Calculated properties

hydroxylated (101) face of α-cristobalite SiO2 with 4.9 OH nm⁻² present as single silanols, band of the O-H stretch of OH bonded to Al (2 modes per cell) at the reacting site before the step Al-O-H* + Hf(NMe2)4 → Al-O-Hf(NMe2)3* + HNMe2 (earlier: AlMe3 monomer binds at O-H and loses Me as CH4, then H2O replaces the grafted group's Me with OH, releasing CH4 (twice)), cell area 1.6 nm² / rev-vdW-DF2 (remark: not checked against measurements) / integrated IR absorption intensity per cell, polarised along the surface normal: 50 km/mol